Computed values

At the GGA-PBEsol level, LaAuO3 in P21/m shows a polycrystalline transverse sound velocity of 1.986 km/s and a Debye temperature from elastic constants of 267.4 K.
According to PET-OMAD-S (machine-learned potential), Cd3HgMg4S2Se6 in Cm has a polycrystalline transverse sound velocity of 1.703 km/s and a Debye temperature from elastic constants of 192.4 K.
At the r²SCAN level, W4TaZr in P6_3mc shows a polycrystalline transverse sound velocity of 2.409 km/s and a Debye temperature from elastic constants of 307.5 K.
At the r²SCAN level, Rh5IrWV in Amm2 shows a polycrystalline transverse sound velocity of 3.336 km/s and a Debye temperature from elastic constants of 461.3 K.
At the N12 level, Mg6STe3Se2 in C2/m shows a polycrystalline transverse sound velocity of 2.906 km/s and a Debye temperature from elastic constants of 340.6 K.
According to PET-OMat-S (machine-learned potential), Ta3Ir3RuAl in I4/mmm has a polycrystalline transverse sound velocity of 2.400 km/s and a Debye temperature from elastic constants of 321.0 K.
According to r²SCAN, ordered Y3Mg0.5Zn1.5Ga in Cm has a polycrystalline transverse sound velocity of 2.663 km/s and a Debye temperature from elastic constants of 308.3 K.
According to PET-OMat-S (machine-learned potential), NiCu2Co2 in C2/m has a polycrystalline transverse sound velocity of 2.810 km/s and a Debye temperature from elastic constants of 418.7 K.